DFT results

monoclinic Fe7Co4Ni3 (Pm) by PBEsol => magnetization M 1.82 μB per atom